Simulation summary

Al20NiY11O48 (F222) by r²SCAN -> mass density 4.53 g/cm3
AgCa2SbO6 (P21/m) by r2SCAN+rVV10 -> mass density 5.34 g/cm3, decomposition energy (negative if stable) 51 meV per atom, atomization energy per atom 4.77 eV per atom
ZnGa2S4 (P-42m) by r2SCAN+rVV10 -> mass density 3.87 g/cm3, decomposition energy (negative if stable) 7 meV per atom, atomization energy per atom 3.75 eV per atom [measured: ZnGa2S4 (phase not stated): density 3.8 g/cm³ (structure assignment uncertain)]
TiNi2Rh (P4/mmm) by r²SCAN -> mass density 9.03 g/cm3, decomposition energy (negative if stable) -14 meV per atom, atomization energy per atom 5.40 eV per atom, DOS at EF 0.44 per eV per atom
MoGaGe (P3212) by r²SCAN -> mass density 8.77 g/cm3, decomposition energy (negative if stable) 20 meV per atom, atomization energy per atom 4.25 eV per atom, DOS at EF 0.62 per eV per atom
Al3AgCa3Ge2 (P-62m) by r2SCAN+rVV10 -> mass density 3.63 g/cm3, decomposition energy (negative if stable) 94 meV per atom, atomization energy per atom 3.70 eV per atom, DOS at EF 0.27 per eV per atom
GaAu2Ca (Pnma) by r²SCAN -> mass density 10.29 g/cm3, decomposition energy (negative if stable) -8 meV per atom, atomization energy per atom 3.62 eV per atom, DOS at EF 0.27 per eV per atom
NiCoSi3 (P63mc) by r²SCAN -> mass density 5.29 g/cm3, decomposition energy (negative if stable) 104 meV per atom, atomization energy per atom 5.02 eV per atom, DOS at EF 0.34 per eV per atom